DFT results

* InBiV2O8 (I-4): GAM CBM effective mass 1.55 m_0
* 2H delafossite silver aluminate, applied [0001]–[11-20] shear of +4.5%: AM05 CBM effective mass 0.47 m_0